crystal, case, method, remark, result
amorphous indium gallium oxide with an atomic In:Ga ratio of 1:1, "Ga atom (bonded to 4 O at 1.82 to 1.86 Å), no defects, quench #3", r²SCAN, such values missed their lab check; a learned potential made the glass, quadrupole coupling C_Q of ⁷¹Ga 13.9 MHz; field-gradient asymmetry η 0.62
melt-quenched amorphous InGaZnO4 (quench rate 3 K/ps), "Ga atom (bonded to 5 O; 3.06 Å from the defect) at an O vacancy holding one H (charge -1; as H on metal; the missing O was bonded to 1 In, 1 Ga and 2 Zn; nearest metals Zn at 1.6 Å, Zn at 1.9 Å, Ga at 2.2 Å, In at 2.6 Å and Ga at 3.0 Å)", LAK on r2SCAN geometries, "such values missed their lab check; a learned potential made the glass; metals trap two of the electrons, and in HSE06 such forms are almost never as stable as charge +1; the sign means little, as η is near 1", quadrupole coupling C_Q of ⁷¹Ga -8.3 MHz
Ga2O3 in the amorphous phase, "Ga atom (bonded to 4 O; 3.24 Å from the defect) at an O vacancy holding two H (charge 0; as two H on metals; the missing O was bonded to 3 Ga; nearest metals Ga at 1.8 Å, Ga at 1.8 Å, Ga at 2.5 Å, Ga at 3.1 Å and Ga at 3.5 Å)", r²SCAN, such values missed their lab check; a learned potential made the glass, quadrupole coupling C_Q of ⁷¹Ga 24.5 MHz; field-gradient asymmetry η 0.67
a-InGaZnO (In:Ga:Zn = 2:3:1), "Ga atom (bonded to 5 O; 2.73 Å from the defect) at an O vacancy (charge 0; the missing O was bonded to 1 In and 2 Ga; nearest metals Ga at 1.5 Å, Ga at 1.5 Å, In at 2.3 Å, Ga at 2.7 Å and Ga at 3.5 Å)", HSE06 on r2SCAN geometries, such values missed their lab check; a learned potential made the glass, quadrupole coupling C_Q of ⁷¹Ga -10.2 MHz
amorphous In-Ga-Zn oxide (In:Ga:Zn = 1:3:2), "Ga atom (bonded to 4 O; 3.98 Å from the defect) at an O vacancy holding two H (charge +2; as one H on metal and a hydroxyl; the missing O was bonded to 2 Ga and 1 Zn; nearest metals Ga at 1.7 Å, Zn at 1.9 Å, Ga at 2.5 Å, Ga at 3.1 Å and In at 3.5 Å)", LAK on r2SCAN geometries, such values missed their lab check; a learned potential made the glass, quadrupole coupling C_Q of ⁷¹Ga 9.4 MHz
amorphous In-Ga-Zn oxide (In:Ga:Zn = 2:2:1), "Ga atom (bonded to 4 O at 1.80 to 1.90 Å), defect-free, quenched sample 4", HSE06 on r2SCAN geometries, such values missed their lab check; a learned potential made the glass, quadrupole coupling C_Q of ⁷¹Ga 13.7 MHz
amorphous In-Ga-Zn oxide (In:Ga:Zn = 2:1:1), "Ga atom (bonded to 4 O; 2.65 Å from the defect) at interstitial H (charge +1; as a hydroxyl; nearest metals In at 2.5 Å, Ga at 2.7 Å, In at 2.7 Å, In at 2.8 Å and In at 3.1 Å)", LAK on r2SCAN geometries, such values missed their lab check; a learned potential made the glass, quadrupole coupling C_Q of ⁷¹Ga -18.3 MHz
a-InGaZnO (In:Ga:Zn = 1:3:6), "Ga atom (bonded to 4 O at 1.83 to 1.89 Å), no defects, quench #3", r²SCAN, such values missed their lab check; a learned potential made the glass, quadrupole coupling C_Q of ⁷¹Ga 15.9 MHz; field-gradient asymmetry η 0.23
amorphous indium gallium oxide with an atomic In:Ga ratio of 1:5, "Ga atom (bonded to 5 O; 2.35 Å from the defect) at interstitial H (charge +1; as a hydroxyl; nearest metals Ga at 2.4 Å, Ga at 2.5 Å, In at 2.7 Å, Ga at 2.8 Å and Ga at 3.0 Å)", LAK on r2SCAN geometries, such values missed their lab check; a learned potential made the glass, quadrupole coupling C_Q of ⁷¹Ga 7.6 MHz